Calculated properties

We ran r2SCAN+rVV10 on P42/nmc tetragonal HfO₂, Mg on 3.12% of cation sites, compensating O vacancies on 1.56% of O sites (in-plane lattice fixed to the polar phase's (111) plane at +1% biaxial strain, most stable orientation of this phase, one Hf₃₁MgO₆₃ special quasirandom structure) (remark: the tetragonal cell is distorted, and is tetragonal only on average) and found that its effective coordination number of Mg is 5.5, its average bond length l_av of Mg is 2.111 Å, its effective coordination number of Hf is 6.5, its average bond length l_av of Hf is 2.129 Å, its effective coordination number of O is 3.3 and its average bond length l_av of O is 2.130 Å.

We ran r2SCAN+rVV10 on Mg-doped antipolar orthorhombic Pbca ZrO₂ with 3.12% Mg on the cation sites and 1.56% charge-compensating O vacancies on the O sites (in-plane lattice fixed to the polar phase's (111) plane at +2% biaxial strain, most stable orientation of this phase, one Zr₃₁MgO₆₃ special quasirandom structure) and found that its effective coordination number of Mg is 5.8, its average bond length l_av of Mg is 2.156 Å, its effective coordination number of Zr is 6.7, its average bond length l_av of Zr is 2.160 Å, its effective coordination number of O is 3.4 and its average bond length l_av of O is 2.159 Å.